Computed values

When Hf3SSe5 (R3) is calculated with r2SCAN+D3(BJ), the mean electron mass is 0.51 m_e.